Calculated properties

NdOF in Pnma; DFT-r2SCAN; electrons per atom (filled shells, Nd 5d): 1.2; band centre from the valence band top (filled shells, Nd 5d): -2.28 eV; electrons per atom (filled shells, O 2p): 4.8; band centre from the valence band top (filled shells, O 2p): -1.07 eV; electrons per atom (filled shells, F 2p): 5.6; band centre from the valence band top (filled shells, F 2p): -3.76 eV
VNiAs2 in Pnma; DFT-r2SCAN; resistivity times mean free path along worst axis: 32.8 ×10⁻¹⁶ Ω m²
AgBiSbS4 in Imma, 121Sb Mössbauer spectrum; r²SCAN+rVV10; isomer shift against InSb (Sb): -4.40 mm/s; quadrupole coupling (Sb): 1.97 mm/s; field gradient Vzz (Sb): -4.50 ×10²¹ V/m²; field gradient's asymmetry (Sb): 0.36
Y6PdCu5 in Cmmm; DFT-r2SCAN; states at the Fermi level: 0.58 per eV per atom
ScNi6Ge4 in P-6m2; DFT-r2SCAN; mean interband ε2 from 800 to 2500 nm: 35
FeRuIr2 in P4/mmm; DFT-r2SCAN; reflectance (450 nm): 70 %; reflectance (550 nm): 72 %; reflectance (633 nm): 71 %; reflectance (650 nm): 71 %
CsRbAuBr in R3m; r²SCAN+rVV10; energy above hull: 74 meV/atom; cohesive energy: 2.81 eV/atom; density: 4.76 g/cm³; formation energy with spin-orbit coupling: -1.051 eV/atom
Co13Rh3 in P-6m2; DFT-r2SCAN; plasma frequency: 5.28 eV; rms Fermi velocity: 4.25 ×10⁵ m/s; resistivity times mean free path: 10.4 ×10⁻¹⁶ Ω m²; lowest plasma frequency: 5.19 eV; highest plasma frequency: 5.33 eV; resistivity times mean free path along best axis: 10.1 ×10⁻¹⁶ Ω m²
Ti3FeNi2 in P4/mmm; DFT-r2SCAN; mean Bader basin volume (Ti): 10.1 Å³; mean Bader basin volume (Fe): 16.0 Å³; mean Bader basin volume (Ni): 16.8 Å³
Ba2Sr2Y2Cu6O13 in Fmm2; DFT-r2SCAN; electron density of states mass: 3.2 m_e; effective density of conduction states at 300 K: 1.5e+20 per cm³; distance to the next conduction band of its spin: 0.13 eV; hole mass: 0.70 m_e; hole density of states mass: 2.2 m_e; effective density of valence states at 300 K: 8.5e+19 per cm³
La2Co2Al2C in C2/m; DFT-r2SCAN; elastic constant (C44): 42.3 GPa; elastic constant (C55): 26.1 GPa; elastic constant (C66): 39.3 GPa; elastic constant (C15): -6.0 GPa; elastic constant (C25): 0.1 GPa; elastic constant (C35): -20.1 GPa
MnAl2Te4 in P-42m; r²SCAN+rVV10; shear modulus: 17.8 GPa; Young's modulus: 45.9 GPa; Poisson ratio: 0.29; density: 4.70 g/cm³; hydrostatic bulk modulus: 36.1 GPa; universal anisotropy index: 1.1